DFT results

SiH2F adsorbed on Rh(111) was studied in rev-vdW-DF2 (remark: some starts fell apart, so it may be short-lived), where its closest Si(ads)–Rh(surf) contact equals 2.32 Å, its F-Si bond length of the adsorbed species equals 1.65 Å and its Si-H bond length of the adsorbed species equals 1.50 Å. SiH₃I on Si-terminated MnP-type RhSi(011), axes b < a < c was studied in rev-vdW-DF2 (remark: a pose with a barely broken bond is lower; some starts fell apart, so it may be short-lived), where its closest Si(ads)–Rh(surf) contact equals 2.31 Å, its shortest Si_ads–Si_surf distance equals 2.62 Å, its closest H(ads)–Si(surf) contact equals 1.75 Å, its closest H(ads)–Rh(surf) contact equals 1.69 Å, its longest Si-H bond length in the adsorbate equals 1.78 Å and its Si-I bond length of the adsorbed species equals 2.50 Å.